formula & symmetry & system & theory & remark & result & experimental value \\
\hline
tetragonal MoRh₆Sn & P4/mmm, #123 & lattice fixed to that of MoRh₆Ga & GGA-PBEsol & - & ab-plane electron-phonon resistivity at room temperature 11.92 μΩ cm; c-axis electron-phonon resistivity at room temperature 14.75 μΩ cm; dimensionless electron–phonon coupling λel-ph 0.300; electron mean free path (EMFP) at room temperature 8.168 nm & - \\
trigonal VMo₂ & P3̄m1, #164 & - & r2SCAN meta-GGA & - & ab-plane electron-phonon resistivity at room temperature 5.871 μΩ cm; c-axis electron-phonon resistivity at room temperature 4.486 μΩ cm; dimensionless electron–phonon coupling λel-ph 0.249; electron mean free path (EMFP) at room temperature 15.43 nm & - \\
tetragonal Pd₂CuSn & P4/mmm, #123 & - & r2SCAN meta-GGA & - & ab-plane electron-phonon resistivity at room temperature 13.26 μΩ cm; c-axis electron-phonon resistivity at room temperature 7.646 μΩ cm; dimensionless electron–phonon coupling λel-ph 0.360; electron mean free path (EMFP) at room temperature 10.84 nm & - \\
RhAg2Zn4 & I4/mmm & - & r2SCAN meta-GGA & - & ab-plane electron-phonon resistivity at room temperature 32.47 μΩ cm; c-axis electron-phonon resistivity at room temperature 12.36 μΩ cm; dimensionless electron–phonon coupling λel-ph 0.367; electron mean free path (EMFP) at room temperature 9.834 nm & - \\
tetragonal ScIrPtSn & I4̄m2, #119 & - & r2SCAN meta-GGA & doubtful & ab-plane electron-phonon resistivity at room temperature 45.14 μΩ cm; c-axis electron-phonon resistivity at room temperature 16.20 μΩ cm; dimensionless electron–phonon coupling λel-ph 0.102; electron mean free path (EMFP) at room temperature 21.03 nm & - \\
tetragonal CoPtSi₄ & P4/mmm, #123 & under 6 GPa & r2SCAN meta-GGA & - & ab-plane electron-phonon resistivity at room temperature 12.64 μΩ cm; c-axis electron-phonon resistivity at room temperature 17.08 μΩ cm; dimensionless electron–phonon coupling λel-ph 0.353; electron mean free path (EMFP) at room temperature 12.63 nm & - \\
tetragonal ScTiCu₄ZnAl & P4/mmm, #123 & - & r2SCAN meta-GGA & - & ab-plane electron-phonon resistivity at room temperature 18.90 μΩ cm; c-axis electron-phonon resistivity at room temperature 18.58 μΩ cm; dimensionless electron–phonon coupling λel-ph 0.265; electron mean free path (EMFP) at room temperature 8.807 nm & - \\
rhombohedral SrCa & R3̄m, #166 & lattice fixed to that of BaCa & GGA-PBEsol & - & ab-plane electron-phonon resistivity at room temperature 23.75 μΩ cm; c-axis electron-phonon resistivity at room temperature 21.29 μΩ cm; dimensionless electron–phonon coupling λel-ph 0.232; electron mean free path (EMFP) at room temperature 12.04 nm & - \\
tetragonal ZrHf₂Ru₃ & P4/mmm, #123 & lattice fixed to that of ZrTi₂Ru₃ & GGA-PBEsol & - & ab-plane electron-phonon resistivity at room temperature 4.481 μΩ cm; c-axis electron-phonon resistivity at room temperature 5.061 μΩ cm; dimensionless electron–phonon coupling λel-ph 0.154; electron mean free path (EMFP) at room temperature 39.35 nm & - \\
tetragonal Hf₃ZrC₂N₂ & P4mm, #99 & - & r2SCAN meta-GGA & - & ab-plane electron-phonon resistivity at room temperature 10.57 μΩ cm; c-axis electron-phonon resistivity at room temperature 33.45 μΩ cm; dimensionless electron–phonon coupling λel-ph 0.385; electron mean free path (EMFP) at room temperature 11.66 nm & - \\
tetragonal SrSnC & P4/nmm, #129 & - & r2SCAN meta-GGA & doubtful & ab-plane electron-phonon resistivity at room temperature 41.36 μΩ cm; c-axis electron-phonon resistivity at room temperature 43.57 μΩ cm; dimensionless electron–phonon coupling λel-ph 0.169; electron mean free path (EMFP) at room temperature 11.27 nm & - \\
tetragonal TaAu₅ & P4/mmm, #123 & - & GGA-PBEsol & doubtful & ab-plane electron-phonon resistivity at room temperature 9.739 μΩ cm; c-axis electron-phonon resistivity at room temperature 16.55 μΩ cm; dimensionless electron–phonon coupling λel-ph 0.365 & - \\
shandite-type Rh₃In₂S₂ & - & - & GGA-PBEsol & - & ab-plane electron-phonon resistivity at room temperature 64.82 μΩ cm; c-axis electron-phonon resistivity at room temperature 54.00 μΩ cm; dimensionless electron–phonon coupling λel-ph 0.458; electron mean free path (EMFP) at room temperature 3.554 nm & - \\
tetragonal CaAg₅Si & P4/mmm, #123 & lattice fixed to that of CaPd₅Si & r2SCAN meta-GGA & - & ab-plane electron-phonon resistivity at room temperature 9.405 μΩ cm; c-axis electron-phonon resistivity at room temperature 11.29 μΩ cm; dimensionless electron–phonon coupling λel-ph 0.340; electron mean free path (EMFP) at room temperature 11.81 nm & - \\
L10 AgPd & P4/mmm, #123 & SL with (m, n) = (1, 1) & GGA-PBEsol & - & ab-plane electron-phonon resistivity at room temperature 2.167 μΩ cm; c-axis electron-phonon resistivity at room temperature 2.204 μΩ cm; dimensionless electron–phonon coupling λel-ph 0.109; electron mean free path (EMFP) at room temperature 47.57 nm & - \\
trigonal RuRh₂ & P3̄m1, #164 & - & r2SCAN meta-GGA & - & ab-plane electron-phonon resistivity at room temperature 6.285 μΩ cm; c-axis electron-phonon resistivity at room temperature 8.857 μΩ cm; dimensionless electron–phonon coupling λel-ph 0.483; electron mean free path (EMFP) at room temperature 7.002 nm & - \\
tetragonal Mg₃Y₂Hf & P4/mmm, #123 & - & r2SCAN meta-GGA & - & ab-plane electron-phonon resistivity at room temperature 68.34 μΩ cm; c-axis electron-phonon resistivity at room temperature 106.1 μΩ cm; dimensionless electron–phonon coupling λel-ph 0.379; electron mean free path (EMFP) at room temperature 3.302 nm & - \\
tetragonal V₂Al₃ & P4/m, #83 & - & r2SCAN meta-GGA & - & ab-plane electron-phonon resistivity at room temperature 41.36 μΩ cm; c-axis electron-phonon resistivity at room temperature 29.38 μΩ cm; dimensionless electron–phonon coupling λel-ph 0.439; electron mean free path (EMFP) at room temperature 4.243 nm & - \\
rhombohedral Ta₂Mo₂C₃ & R3m, #160 & - & GGA-PBEsol & - & ab-plane electron-phonon resistivity at room temperature 33.08 μΩ cm; c-axis electron-phonon resistivity at room temperature 108.0 μΩ cm; dimensionless electron–phonon coupling λel-ph 0.616; electron mean free path (EMFP) at room temperature 3.295 nm & - \\
fluorite-type CoSi2 & Fm-3m & -3% uniaxial strain along [111] & GGA-PBEsol & - & ab-plane electron-phonon resistivity at room temperature 9.402 μΩ cm; c-axis electron-phonon resistivity at room temperature 9.234 μΩ cm; dimensionless electron–phonon coupling λel-ph 0.395; electron mean free path (EMFP) at room temperature 10.49 nm & unstrained CoSi2 (fluorite, Fm-3m): resistivity 15 μΩ cm (298 K, approximate) \\
tetragonal Sc₃RuCu₂ & P4/mmm, #123 & - & r2SCAN meta-GGA & - & ab-plane electron-phonon resistivity at room temperature 16.66 μΩ cm; c-axis electron-phonon resistivity at room temperature 11.89 μΩ cm; dimensionless electron–phonon coupling λel-ph 0.331; electron mean free path (EMFP) at room temperature 7.144 nm & - \\
trigonal Ag₂LaAs₂ & P3̄m1, #164 & - & r2SCAN meta-GGA & - & ab-plane electron-phonon resistivity at room temperature 25.56 μΩ cm; c-axis electron-phonon resistivity at room temperature 26.34 μΩ cm; dimensionless electron–phonon coupling λel-ph 0.357; electron mean free path (EMFP) at room temperature 6.676 nm & - \\
tetragonal YZr₂Rh & P4mm, #99 & - & r2SCAN meta-GGA & - & ab-plane electron-phonon resistivity at room temperature 79.08 μΩ cm; c-axis electron-phonon resistivity at room temperature 172.1 μΩ cm; dimensionless electron–phonon coupling λel-ph 1.228; electron mean free path (EMFP) at room temperature 1.629 nm & - \\
ScAl2Si & I-4m2 & - & r2SCAN meta-GGA & - & ab-plane electron-phonon resistivity at room temperature 13.85 μΩ cm; c-axis electron-phonon resistivity at room temperature 14.09 μΩ cm; dimensionless electron–phonon coupling λel-ph 0.339; electron mean free path (EMFP) at room temperature 10.62 nm & - \\